{"formula": "intermetallic NbPd3Au5", "sg": "Imm2", "xc": "PET-OMAD-S (machine-learned potential)", "formation enthalpy [eV atom⁻¹]": -0.19}